Calculated properties

Within PBEsol on r²SCAN geometries, Au on Mo's site at the top of the slip by 1/2[11-1] on (112) in Mo (Im-3m) (remark: not checked against measurements) is found to have a segregation energy (on the site nearest the fault plane, negative if bound) of -1.106 eV.

the aqueous oxidation of the Si-H bond of Si(SiH3)(NH2)(OH)-H (a cluster model of silicon with nitrogen) by H2O2 (explicit solvation by 3 extra waters, 1 molar etchant, oxidation in more than one elementary step) was studied in DLPNO-CCSD(T)/CBS//B3LYP-D4 plus ωB97M-V/SMD solvation (remark: this method missed its lab check), where its Gibbs energy of the product complex relative to the separated reactants (25 °C) equals -437.7 kJ/mol.

Within DD-RSH-CAM, the Fe_{Cd} defect in hexagonal cadmium sulphide (remark: this method missed its lab check on levels) is found to have an emission width at 300 K (electron capture at charge +1) of 0.37 eV.

Within DFT-PBEsol, Si_Hf in the Ti₃AlC(001)/a-HfO₂/Ti₃AlC(001) stack (3.2 Å from the electrode's outer plane at interface 1, in the amorphous HfO2, at a site bonded to 1 Al + 5 O, 7.2×10¹³ per cm²) (remark: one site in one model) is found to have a number of Bader electrons that the electrode gains from the defect of -0.15 and a Bader charge of the Si atom of 3.21 e.

Within scalar-relativistic r²SCAN, an isolated Li⁰–Ag⁰ atom pair (lowest electronic state found, unrestricted calculation) is found to have a net number of unpaired spins (0.8 Å apart) of 0.00, a net number of unpaired spins (0.9 Å apart) of 0.00, a net number of unpaired spins (1 Å apart) of 0.00, a net number of unpaired spins (1.1 Å apart) of 0.00, a net number of unpaired spins (1.2 Å apart) of 0.00 and a net number of unpaired spins (1.3 Å apart) of 0.00.

solid Cu2(iPr-amd)2 (molecular crystal, sp. gr. C2/c, Z(primitive) = 4) was studied in PBE0-D4//rev-vdW-DF2 (remark: the same calculation in rev-vdW-DF2 missed its lab check on differences between like compounds; melting and decomposition are ignored; this method overstates metal-organics' vapor pressures, on average over tenfold; a very soft mode may overstate the entropy and pressure), where its log10 of the vapor pressure in Pa (25 °C) equals -3.5, its log10 of the vapor pressure in Pa (150 °C) equals 2.7, its log10 of the vapor pressure in Pa (200 °C) equals 4.3, its log10 of the vapor pressure in Pa (250 °C) equals 5.6 and its sublimation temperature at a vapor pressure of 1 Torr equals 406 K.

Within r²SCAN+rVV10//rev-vdW-DF2, the reaction CCCH2CH(O)O* → CCCHCH(O)O* + H* on W(110) (remark: not checked against measurements) is found to have a reaction energy (each species adsorbed separately) of 0.01 eV.

Within PBEsol on HSE06 geometries, the Cu_{Si} defect in 4H-silicon carbide (4H polytype, charge +1, spin 1, on the hexagonal site of Si, about C1 symmetry, nucleus: Cu with 4 C at 2.00 to 2.02 Å, part of the defect, 2.01 Å from the atom with the most spin) is found to have a net spin on the atom (in its Voronoi cell) of 0.406 electrons.

adsorbed SiBr₃CH₃ on Si-terminated NbSi₂(101̄2) was studied in r²SCAN+rVV10//rev-vdW-DF2 (remark: the same calculation in rev-vdW-DF2 missed its lab check on binding energies), where its harmonic free energy of adsorption at 10 Pa (200 °C) equals 0.80 eV, its harmonic free energy of adsorption at 10 Pa (300 °C) equals 1.05 eV and its harmonic free energy of adsorption at 10 Pa (400 °C) equals 1.31 eV.

Within harmonic transition-state theory on rev-vdW-DF2, the reaction cyclo[CH(SiH3)CHCHCHCH]* → (Cp)* + SiH3* on Si-terminated CoSi2(111) (remark: this method missed its lab check on barriers) is found to have a log10 of the forward rate constant in s⁻¹ (200 °C) of 1.9, a log10 of the forward rate constant in s⁻¹ (300 °C) of 3.9, a log10 of the forward rate constant in s⁻¹ (400 °C) of 5.4, a log10 of the backward rate constant in s⁻¹ (300 °C, per site at unit coverages) of -2.7 and a log10 of the reaction probability per collision from the gas (300 °C) of -7.8.

Within LC-ωPBE-D3(BJ)/SMD//B3LYP-D4, the aqueous-phase reaction between SiF₂(SiH₃)₂ and H₂O forming SiF₂(OH)(SiH₃) and SiH₄ (in pure water, 1 M undissociated molecules, continuum solvation only) (remark: checked against only a few measurements) is found to have a Gibbs energy of reaction at 25 °C of -120.1 kJ/mol.

the gas-phase reaction CH3NCCH2 → CH2CN + CH3 was studied in a collision-limit estimate on CCSD(T)//PBE0-D3(BJ) with Lindemann falloff (remark: not checked against measurements), where its log10 of an upper bound on the rate constant in s⁻¹ (300 °C, in 100 Pa of N2) equals -3.4.

A Sn atom (in C6H18N3O3Sn; bonded to 3 N, and to O of the surface) of the adsorbed product of the step O-Sn(NMe2)3* + O3 → O-Sn(NMe2)2(NMeCH2-OOOH)* (earlier: Sn(NMe2)4 binds at O-H and loses NMe2 as HNMe2) on α-cristobalite SiO₂(101) surface with 4.9 single silanol groups per nm² (areal coverage of 0.61 per square nanometer) was studied in r²SCAN ΔSCF on r²SCAN+rVV10 geometries (remark: not checked against measurements; the product may have lower forms), where its core-level Sn 3d5/2 binding-energy shift (relative to Sn bonded to 4 N in gaseous Sn(NMe2)4) equals 1.33 eV, its initial-state part of the Sn 3d5/2 shift (relative to Sn bonded to 4 N in gaseous Sn(NMe2)4) equals 1.82 eV and its final-state (screening) part of the Sn 3d5/2 shift (relative to Sn bonded to 4 N in gaseous Sn(NMe2)4) equals -0.49 eV.

MoNCl₃* decomposition to MoNCl₂* + Cl* over Mo/N-terminated β-Mo₂N(001) was studied in r²SCAN+rVV10//rev-vdW-DF2 (remark: this method puts whole depositions too far uphill), where its reaction energy (each species adsorbed separately) equals 0.20 eV.

the gas-phase dissociation SiH(NHtBu) → Si(NHtBu) + H was studied in ωB97M-V//ωB97X-D3(BJ) (remark: not checked against measurements), where its bond dissociation energy at 0 K equals 3.26 eV.

the splitting of an adsorbed NHNH molecule into 2 NH adspecies on Ru(0001) was studied in r²SCAN+rVV10//rev-vdW-DF2 (remark: the same calculation in rev-vdW-DF2 missed its lab check), where its activation barrier from the adsorbed reactant equals 0.75 eV and its energy of the transition state relative to the gas-phase reactant equals -2.12 eV.